Simulation summary

HSEsol gives PbIBr in Pnma an E_f of -0.83 eV/atom.

r2SCAN predicts that Rb2Cu2ZrS4 in P42/mcm has an E_f of -1.24 eV/atom.

r2SCAN gives Cs2HgPb in Cmcm an E_f of -0.33 eV/atom.

r2SCAN+rVV10 gives Na3TaTe4 in P-43m an E_f of -0.68 eV/atom.